DFT results

## reaction Rh(hfac)(CO)2* + O* → Rh(hfac)(CO)* + CO2* on Rh(211), hfac: hexafluoroacetylacetonate
harmonic transition-state theory on rev-vdW-DF2 results
remark: this method missed its lab check on barriers; the saddle is only one stage's, and another may be higher; DFT didn't follow the whole path
log10 of the forward rate coefficient in s⁻¹ per surface site at 200 °C, for unit coverages of the reactants: -2.7
log10 of the forward rate coefficient in s⁻¹ per surface site at 300 °C, for unit coverages of the reactants: -0.1
log10 of the forward rate coefficient in s⁻¹ per surface site at 400 °C, for unit coverages of the reactants: 1.8
log₁₀(k_−1/s⁻¹), reverse step, per site with θ = 1 for each reacting adsorbate, T = 300 °C: 2.1

## formation of cyclo[CH2CH2CHCHCH]* and H* from cyclo[CH2CH2CH2CHCH]* on the Ir(211) facet
harmonic transition-state theory on RPBE//rev-vdW-DF2 results
log10(k1/s⁻¹), forward step, T = 200 °C: 11.1
log10(k1/s⁻¹), forward step, T = 300 °C: 11.5
log10(k1/s⁻¹), forward step, T = 400 °C: 11.8
log₁₀(k_−1/s⁻¹), reverse step, per site with θ = 1 for each reacting adsorbate, T = 300 °C: 5.7
reactive sticking coefficient at 300 °C (log10): 0.0

## step in which adsorbed CH3CCHCCH and adsorbed O react to give adsorbed CH2CCHCCH and adsorbed OH on Mo(321)
harmonic transition-state theory on optB88-vdW//rev-vdW-DF2 results
remark: the same calculation in rev-vdW-DF2 missed its lab check on barriers
log10 of the forward rate coefficient in s⁻¹ per surface site at 200 °C, for unit coverages of the reactants: -4.5
log10 of the forward rate coefficient in s⁻¹ per surface site at 300 °C, for unit coverages of the reactants: -1.6
log10 of the forward rate coefficient in s⁻¹ per surface site at 400 °C, for unit coverages of the reactants: 0.5
log₁₀(k_−1/s⁻¹), reverse step, per site with θ = 1 for each reacting adsorbate, T = 300 °C: 3.5

## surface reaction SiCl3I(ads) → SiCl3(ads) + I(ads) on C49-TiSi2(021) with Si termination (lattice parameters a < c < b)
harmonic transition-state theory on RPBE//rev-vdW-DF2 results
remark: the reactant is unbound in this method, so this means little
log10(k1/s⁻¹), forward step, T = 200 °C: 8.5
log10(k1/s⁻¹), forward step, T = 300 °C: 9.3
log10(k1/s⁻¹), forward step, T = 400 °C: 9.8

## O2* → 2 O* on O-precovered Ru(0001) (5.9 O/nm²), A = 1.02 nm²
harmonic transition-state theory on optB88-vdW//rev-vdW-DF2 results
remark: the same calculation in rev-vdW-DF2 missed its lab check on clean surfaces' barriers; no saddle, as the path falls straight to the products
log10(k1/s⁻¹), forward step, T = 200 °C: 13.0
log10(k1/s⁻¹), forward step, T = 300 °C: 13.1
log10(k1/s⁻¹), forward step, T = 400 °C: 13.1
log₁₀(k_−1/s⁻¹), reverse step, per site with θ = 1 for each reacting adsorbate, T = 300 °C: -10.8

## IrCl(CO)* decomposition to IrCl* + CO* on an Si-terminated IrSi(011) slab with axes labelled so that b < a < c
harmonic transition-state theory on rev-vdW-DF2 results
remark: this method missed its lab check on barriers
log10(k1/s⁻¹), forward step, T = 200 °C: 1.0
log10(k1/s⁻¹), forward step, T = 300 °C: 3.1
log10(k1/s⁻¹), forward step, T = 400 °C: 4.5
log₁₀(k_−1/s⁻¹), reverse step, per site with θ = 1 for each reacting adsorbate, T = 300 °C: 8.5

## decomposition of the OH adsorbate to H and O adatoms on mixed Al/Sc-terminated Al3Sc(111)
harmonic transition-state theory on r2SCAN+rVV10//rev-vdW-DF2 results
remark: the same calculation in rev-vdW-DF2 missed its lab check on barriers
log10(k1/s⁻¹), forward step, T = 200 °C: 3.7
log10(k1/s⁻¹), forward step, T = 300 °C: 5.3
log10(k1/s⁻¹), forward step, T = 400 °C: 6.4
log₁₀(k_−1/s⁻¹), reverse step, per site with θ = 1 for each reacting adsorbate, T = 300 °C: -5.4

## H-transfer step from adsorbed CH3CH2CHC to the W(110) surface, CH3CH2CHC* → CH3CHCHC* + H*
harmonic transition-state theory on rev-vdW-DF2 results
remark: this method missed its lab check on barriers
log10(k1/s⁻¹), forward step, T = 200 °C: 10.6
log10(k1/s⁻¹), forward step, T = 300 °C: 11.0
log10(k1/s⁻¹), forward step, T = 400 °C: 11.4
log₁₀(k_−1/s⁻¹), reverse step, per site with θ = 1 for each reacting adsorbate, T = 300 °C: 5.5

## reaction Al(CH3CH(CH2)CH3)3* → Al(CH3CH(CH2)CH3)2* + CH3CH(CH2)CH3* on Al-terminated θ-CuAl2(001) precovered with 1.6 CH3CH(CH2)CH3 per nm², A = 1.83 nm²
harmonic transition-state theory on rev-vdW-DF2 results
remark: this method missed its lab check on clean surfaces' barriers; the layer rearranges into a lower form than its reference; an adsorbed state may be short-lived; it may split as it lands; counts from the reactant's rearranged layer; the top may be too high, as its layer is in a higher form than the reactant's; no saddle, as the path falls straight to the products; may be too fast, as any rise to the separated fragments isn't counted
log10(k1/s⁻¹), forward step, T = 200 °C: 9.9
log10(k1/s⁻¹), forward step, T = 300 °C: 10.3
log10(k1/s⁻¹), forward step, T = 400 °C: 10.6

## reaction HCl* → Cl* + H* on Si-terminated tetragonal MoSi2(112) precovered with 8.1 Cl per nm², A = 1.24 nm²
harmonic transition-state theory on RPBE//rev-vdW-DF2 results
remark: the surface itself rearranges; the layer rearranges into a lower form than its reference; the layer has a lower arrangement that the search missed; counts from the reactant's rearranged layer; the top may be too high, as its layer is in a higher form than the reactant's; may include a further rebuilding of the surface
log10(k1/s⁻¹), forward step, T = 200 °C: -4.8
log10(k1/s⁻¹), forward step, T = 300 °C: -2.0
log10(k1/s⁻¹), forward step, T = 400 °C: -0.1

## decomposition TiHCl3* → TiCl3* + H* over Al-terminated γ-TiAl(110)
harmonic transition-state theory on rev-vdW-DF2 results
remark: this method missed its lab check on barriers
log10(k1/s⁻¹), forward step, T = 200 °C: 8.5
log10(k1/s⁻¹), forward step, T = 300 °C: 9.4
log10(k1/s⁻¹), forward step, T = 400 °C: 10.1
log₁₀(k_−1/s⁻¹), reverse step, per site with θ = 1 for each reacting adsorbate, T = 300 °C: 8.5

## the reaction MoOCl3* → MoCl3* + O* on Si-terminated Mo3Si(110)
harmonic transition-state theory on rev-vdW-DF2 results
remark: this method missed its lab check on barriers; the barrier may be too low, as DFT didn't follow the whole path
log10(k1/s⁻¹), forward step, T = 200 °C: 5.8
log10(k1/s⁻¹), forward step, T = 300 °C: 7.2
log10(k1/s⁻¹), forward step, T = 400 °C: 8.1
log₁₀(k_−1/s⁻¹), reverse step, per site with θ = 1 for each reacting adsorbate, T = 300 °C: 5.3
reactive sticking coefficient at 300 °C (log10): 0.0

## SiFI2* → SiI2* + F* on the Si-terminated tetragonal WSi2(112) surface
harmonic transition-state theory on optB88-vdW//rev-vdW-DF2 results
remark: the same calculation in rev-vdW-DF2 missed its lab check on barriers; the surface itself rearranges
log10(k1/s⁻¹), forward step, T = 200 °C: 3.9
log10(k1/s⁻¹), forward step, T = 300 °C: 5.4
log10(k1/s⁻¹), forward step, T = 400 °C: 6.5

## the reaction TaF2* + H* → TaF* + HF* on N-terminated ε-TaN(10-11)
harmonic transition-state theory on rev-vdW-DF2 results
remark: this method missed its lab check on barriers; freeing the products takes more than this barrier; only an estimate, as no saddle converged; a reactant or product has no intact minimum
log10 of the forward rate coefficient in s⁻¹ per surface site at 200 °C, for unit coverages of the reactants: -16.7
log10 of the forward rate coefficient in s⁻¹ per surface site at 300 °C, for unit coverages of the reactants: -11.4
log10 of the forward rate coefficient in s⁻¹ per surface site at 400 °C, for unit coverages of the reactants: -7.6